Computed values

[revTPSS] Mg3SiO (Imma) (remark: doubtful: it includes the strain energy of another functional's geometry): formation enthalpy = -1.1 eV per atom
[rev-vdW-DF2] Hf4S4Te3Se, sheet (remark: doubtful: it includes the strain energy of another functional's geometry): formation enthalpy = -1.3 eV per atom